compound	space group	system	theory	remark	result
triclinic Y<sub>2</sub>ZnMn<sub>4</sub>Te<sub>4</sub>O<sub>24</sub>	P-1	(001) face, on: cation	r2SCAN+U	-	adsorption energy of H2O on a metal or metalloid ion -1.21 eV; adsorption energy of NH3 on a metal or metalloid ion -1.72 eV; adsorption energy of H2O on a metal or metalloid ion less that of NH3 0.51 eV
monoclinic GaIrV<sub>2</sub>O<sub>8</sub>	C2/m	(112) face, on: cation	r2SCAN+U	-	adsorption energy of H2O on a metal or metalloid ion -1.45 eV; adsorption energy of NH3 on a metal or metalloid ion -2.39 eV; adsorption energy of H2O on a metal or metalloid ion less that of NH3 0.94 eV
ramsdellite TiO2	Pnma	(100) surface, on: cation	r2SCAN+U	-	adsorption energy of H2O on a metal or metalloid ion -0.92 eV; adsorption energy of NH3 on a metal or metalloid ion -1.12 eV; adsorption energy of H2O on a metal or metalloid ion less that of NH3 0.20 eV
wolframite-type ScNbO<sub>4</sub>	-	(010) face, on: cation	r2SCAN	-	adsorption energy of H2O on a metal or metalloid ion -1.07 eV; adsorption energy of NH3 on a metal or metalloid ion -1.09 eV; adsorption energy of H2O on a metal or metalloid ion less that of NH3 0.02 eV
monoclinic PtTi<sub>5</sub>O<sub>12</sub>	P2/c	(110) face, on: cation	r2SCAN+U	-	adsorption energy of H2O on a metal or metalloid ion -2.03 eV; adsorption energy of NH3 on a metal or metalloid ion -2.70 eV; adsorption energy of H2O on a metal or metalloid ion less that of NH3 0.67 eV
Magnéli phase Ti<sub>8</sub>O<sub>15</sub>	-	(103) face	r2SCAN+U	-	adsorption energy of H2O on a metal or metalloid ion -1.64 eV; adsorption energy of NH3 on a metal or metalloid ion -1.66 eV; adsorption energy of H2O on a metal or metalloid ion less that of NH3 0.03 eV
monoclinic AgSO<sub>4</sub>	C2/c	(110) face, on: cation	r2SCAN	-	adsorption energy of H2O on a metal or metalloid ion -0.70 eV; adsorption energy of NH3 on a metal or metalloid ion -1.08 eV; adsorption energy of H2O on a metal or metalloid ion less that of NH3 0.38 eV
triclinic Sr<sub>6</sub>LaCuNi<sub>4</sub>Te<sub>4</sub>O<sub>24</sub>	P-1	(001) face, on: cation	r2SCAN+U	with the H2O split	adsorption energy of H2O on a metal or metalloid ion -1.56 eV; adsorption energy of CO on a metal or metalloid ion less that of H2O 0.07 eV
CrVO4-type VPO<sub>4</sub>	Cmcm	(011) face, on: cation	r2SCAN	with the H2O split	adsorption energy of H2O on a metal or metalloid ion -1.92 eV; adsorption energy of H2O on a metal or metalloid ion less that of NH3 -0.28 eV
CeSiO4	I41/amd	(100) surface	r2SCAN	with the H2O split	adsorption energy of H2O on a metal or metalloid ion -0.80 eV; adsorption energy of H2O on a metal or metalloid ion less that of NH3 0.08 eV
monoclinic Ga<sub>2</sub>Mo<sub>3</sub>O<sub>12</sub>	P2/c	(011) face	r2SCAN+U	-	adsorption energy of H2O on a metal or metalloid ion -1.07 eV; adsorption energy of NH3 on a metal or metalloid ion -1.46 eV; adsorption energy of H2O on a metal or metalloid ion less that of NH3 0.39 eV
trigonal Ti<sub>2</sub>WO<sub>6</sub>	P-31m	(11-1) face	r2SCAN+U	-	adsorption energy of H2O on a metal or metalloid ion -1.67 eV; adsorption energy of NH3 on a metal or metalloid ion -1.88 eV; adsorption energy of H2O on a metal or metalloid ion less that of NH3 0.21 eV
triclinic CuTcO<sub>4</sub>	P-1	(1-10) face	r2SCAN	-	adsorption energy of H2O on a metal or metalloid ion -0.93 eV; adsorption energy of NH3 on a metal or metalloid ion -1.49 eV; adsorption energy of H2O on a metal or metalloid ion less that of NH3 0.57 eV
rhombohedral Fe<sub>2</sub>(SeO<sub>4</sub>)<sub>3</sub>	R-3	(01-12) face, on: cation	r2SCAN+U	-	adsorption energy of H2O on a metal or metalloid ion -1.34 eV; adsorption energy of NH3 on a metal or metalloid ion -1.64 eV; adsorption energy of H2O on a metal or metalloid ion less that of NH3 0.30 eV
α-MnO<sub>2</sub>	-	(100) face, on: cation	r2SCAN+U	-	adsorption energy of H2O on a metal or metalloid ion -1.88 eV; adsorption energy of NH3 on a metal or metalloid ion -1.75 eV; adsorption energy of H2O on a metal or metalloid ion less that of NH3 -0.13 eV
willemite-type Zn<sub>2</sub>GeO<sub>4</sub>	-	(11-20) face, on: cation	r2SCAN	with the H2O split	adsorption energy of H2O on a metal or metalloid ion -2.83 eV